Calculated properties

| crystal | symmetry | system | functional | remark | energy measured from that of the P3m1 ordering with an unlike-pair fraction of 10% [meV/atom] |
|---|---|---|---|---|---|
| Cr₂TiW₂N₅ | P3m1, no. 156 | ordered, space group P3m1, 5% unlike pairs | r²SCAN | doubtful: it includes the strain energy of another functional's geometry | -14.03 |